Calculated properties

crystal	space group	case	functional	unit-cell parameter a [angstrom]	b-axis lattice constant [angstrom]	lattice constant c [angstrom]	mass per unit volume [g/cm³]	average nearest-neighbour interatomic distance [angstrom]	min. Cu–1NN distance [angstrom]
Au2 Cu2 In3 Sn1	No. 25	+1% equibiaxial strain in (001)	DFT-PBE	3.754	4.256	10.27	9.961	2.738	2.577